Computed values

A neutral C self-interstitial in Nb4AuZnC2 in P-6m2, #187 (pure-element reservoirs, 32-atom supercell) was studied in BLYP (remark: doubtful: it includes the strain energy of another functional's geometry), where its energy of formation equals 1.23 eV.